Calculated properties

Calculations on CuGaSeTe (#24) (under biaxial strain of +1.6% in the (100) plane) with r2SCAN yield a longest Ga–X distance (X = first-shell neighbor) of 2.624 Å and a strain component in the direction normal to (100) of -1.790 %.